Simulation summary

chalcopyrite CuInSe2 in I-42d, Zn substituting for In, 1 in 8
functional: DFT-LDA
remark: doubtful: it includes the strain energy of another functional's geometry
ΔE_sub: 0.03 eV

phenacite-type germanium(IV) nitride, S_N defect (site 1 of 2), 1 in 16
functional: DFT (PBE)
ΔE_sub: 2.60 eV

ordered InGa0.5Al0.5O3 in R3, #146, Hg_Ga defect, 1 in 4
functional: DFT (PBEsol)
ΔE_sub: 5.92 eV

ordered Mg0.5Hg0.5In2S4 in F-43m, #216, Au_Hg defect, 1 in 4
functional: DFT (PBEsol)
ΔE_sub: 1.28 eV

ZrO2 in P42/nmc, P substituting for O, 1 in 16
functional: SevenNet-l3i5 (machine-learned potential)
ΔE_sub: 6.69 eV

In7As4Sb3 in P1, #1, Sn_In defect (site 2 of 4), 1 in 14
functional: DFT (PBE)
remark: doubtful
ΔE_sub: 0.54 eV

ordered In0.5Al0.5Sb in P3m1, #156, Sn_Al defect, under -1.2% of biaxial strain in the (0001) plane, 1 in 9
functional: DFT (PBE)
remark: doubtful
ΔE_sub: 0.79 eV

ordered In1.5Ga0.5O3 in R3, #146, Cl_O defect (site 2 of 2), 1 in 24
functional: DFT (PBE)
ΔE_sub: 3.16 eV

As2S3 in C2/m, Si substituting for As (6-fold site), 1 in 12
functional: rVV10
remark: doubtful
ΔE_sub: -0.36 eV

Ga2Al2AsSb3 in R3m, Si substituting for Al (site 1 of 2), 1 in 8
functional: DFT-LDA
remark: doubtful: it includes the strain energy of another functional's geometry
ΔE_sub: 1.35 eV

Ti8Si7Ge in C2/m, As substituting for Si (site 3 of 4), 1 in 14
functional: DFT-LDA
remark: doubtful: it includes the strain energy of another functional's geometry
ΔE_sub: -0.21 eV

Sb2STe2 in R3m, #160, Bi_Te defect (6-fold site), 1 in 14
functional: PET-OMat-S+D3(BJ) (machine-learned potential)
ΔE_sub: 1.01 eV

Ge2SbAuTe5 in P3m1, As substituting for Te (next to 6 Ge), 1 in 20
functional: DFT (PBE)
ΔE_sub: 0.37 eV

beta-NaS in P63/mmc, Sb substituting for S, under +1% of biaxial strain in the (0001) plane, 1 in 16
functional: SevenNet-l3i5 (machine-learned potential)
ΔE_sub: 1.35 eV

Ca3BN3 in P4/mmm, #123, C_N defect (next to 1 B), 1 in 12
functional: PBE+D3(BJ)
remark: doubtful: it includes the strain energy of another functional's geometry
ΔE_sub: 3.16 eV

Zr4PtPd3Si4 in Pm, #6, vanadium incorporated on the Zr sublattice (site 2 of 4), 1 in 8
functional: DFT-LDA
remark: doubtful: it includes the strain energy of another functional's geometry
ΔE_sub: 2.03 eV

MoTe4Br in P-1, #2, P_Te defect (site 1 of 4), 1 in 16
functional: DFT-LDA
remark: doubtful: it includes the strain energy of another functional's geometry
ΔE_sub: 0.87 eV

KCu4S3 in P4/mmm, Se substituting for S (8-fold site), 1 in 12
functional: SevenNet-l3i5 (machine-learned potential)
ΔE_sub: 0.10 eV

InAl2As3 in C222, #21, Ge_As defect (next to 3 Al and 1 In), 1 in 12
functional: DFT (PBEsol)
ΔE_sub: 1.54 eV

ordered W0.5Mo0.5STe in P3m1, #156, P_Te defect (next to 3 Mo), 1 in 8
functional: DFT-LDA
remark: doubtful: it includes the strain energy of another functional's geometry
ΔE_sub: 0.21 eV

ordered Ge0.1875Si0.8125 in P1, #1, Ga_Si defect (site 4 of 13), 1 in 26
functional: r2SCAN meta-GGA
ΔE_sub: 0.51 eV

Ge4Si3C3 in Cm, #8, Al_Ge defect (site 3 of 4), 1 in 12
functional: r2SCAN+D3(BJ)
remark: doubtful: it includes the strain energy of another functional's geometry
ΔE_sub: -1.28 eV

HfZrS3Se in P3m1, P substituting for S (site 1 of 3), 1 in 12
functional: DFT (PBE)
remark: doubtful: it includes the strain energy of another functional's geometry
ΔE_sub: 2.63 eV

WTaSe3Te in P3m1, #156, Sb_W defect, 1 in 4
functional: optB88-vdW
remark: doubtful: it includes the strain energy of another functional's geometry
ΔE_sub: 3.06 eV

CuGaI4 in I-4, #82, Sn_Ga defect, 1 in 5
functional: PET-OMat-S (machine-learned potential)
ΔE_sub: 0.90 eV

MnS in R-3m, Se substituting for S, 1 in 14
functional: DFT (PBE)
remark: doubtful: it includes the strain energy of another functional's geometry
ΔE_sub: 0.45 eV

Pt3Zn3Al2 in Pm, #6, Sn_Al defect (12-fold site), 1 in 8
functional: PET-OMAD-S (machine-learned potential)
ΔE_sub: 1.65 eV

CaNiH3 in R-3m, #166, Ti_Ca defect, 1 in 7
functional: revTPSS
remark: doubtful: it includes the strain energy of another functional's geometry
ΔE_sub: 2.09 eV

ordered Ge0.125Si0.875 in R3, #146, Bi_Ge defect, 1 in 4
functional: r2SCAN meta-GGA
ΔE_sub: 1.24 eV

ordered LiTa0.5Nb0.5O3 in R3, #146, Na_Li defect (site 1 of 2), 1 in 8
functional: PW91
remark: doubtful: it includes the strain energy of another functional's geometry
ΔE_sub: 0.66 eV

MoSeTe in P-6m2, #187, Sb_Se defect, 1 in 8
functional: DFT-LDA
remark: doubtful: it includes the strain energy of another functional's geometry
ΔE_sub: 1.63 eV

LaAgAl3 in I4mm, #107, Si_Al defect (5-fold site), 1 in 27
functional: r2SCAN meta-GGA
remark: doubtful
ΔE_sub: -0.12 eV